Computed values

Crystal & Case & Theory & Remark & Result \\
\hline
single rhenium atom on the (111) face of rhodium & - & PBEsol & - & distance to the closest Rh atom at the transition state for the easiest surface hop 2.24 angstrom; vertical distance above the clean surface's outermost atom at the saddle of the minimum-barrier hop 1.62 angstrom; Bader charge at the transition state for the most favourable hop 0.38 e; abs(m_s) of the adatom from Hirshfeld partitioning, saddle point of the lowest-barrier hop 0.00 μB \\
Ge(001)-2×1 with adsorbed H on all spectator sites & band of the antisymmetric deformation of GeH3 bonded to Ge (4 modes per cell) at the reacting site after the step Ge2H6(g) → GeH3* + GeH3* (at the two atoms of one dimer (bare Ge and bare Ge)), cell covering 2.6 square nanometres & rev-vdW-DF2 & the product may have lower forms & intensity-weighted centroid of the harmonic frequencies 845 cm^-1 \\
O vacancy filled by one H in amorphous In₂O₃ (150-atom simulation cells) & - & HISS & a learned potential made the glass; not checked against measurements; leaves out sites that trap nothing; some of its traps are shallow in r2SCAN, and may ionise in a larger cell & site-to-site standard deviation of the +1/-1 thermodynamic transition level 0.54 eV; site-to-site variation (standard deviation) of the +1/-1 level, after any energetically favourable hop at each charge 0.45 eV \\
clean (0001)-oriented α-Al₂O₃ surface & Cl atom (in Cl3Si; bonded to Si, and to Al of the surface; one of 2 alike) of the adsorbed product of the step SiCl3* → SiCl2* + Cl* (earlier: Si2Cl6 dissociates at its bond to SiCl3; SiCl3 = trichlorosilyl), adsorbed at an areal density of 0.73/nm² & r2SCAN ΔSCF on r2SCAN+rVV10 geometries & its lab check passed, but had no case like this; the product may have lower forms & Cl 2p3/2 binding energy (referenced to the vacuum level of the adsorbate-free surface, calibrated to one measured line) 204.37 eV \\